First-principles data

Formula, System, Functional, Shortest bond from adsorbate N to surface Ti [Å]
Ta(NtBu)(NEt2)3 adsorbed on bare TiN(100), "coverage 0.56 per nm², intact", rev-vdW-DF2, 2.29